First-principles data

| Formula | Space group | System | Theory | Result |
|---|---|---|---|---|
| Zr₃Si(001) surface | P4₂/n, no. 86 | terminated by Zr over Zr and ZrSi | r²SCAN | work function 3.25 eV |
| ZnRu₄Ti₃(011̄2) surface | R3̄m, no. 166 | terminated by a half layer of Ru over 2 Ti and, on the other side, terminated by a half layer of Ru over TiZn | r²SCAN | mean surface energy 2.78 J/m²; mean tensile surface stress averaged over directions 2.0 N/m |
| V₂Ca₃O₈ | C2/m, no. 12 | - | r²SCAN | nearest neighbours (V–O) 1.68 Å; nearest neighbours (Ca–O) 2.24 Å |
| M'-type TaLuO₄ | - | Ta-on-Lu antisite defect (Ta(Lu)) | r²SCAN with HSE06 band edges | transition level above valence band (-1/-2) 5.13 eV; transition level below conduction band (-1/-2) 0.62 eV; transition level above valence band (-2/-3) 5.55 eV; transition level below conduction band (-2/-3) 0.20 eV |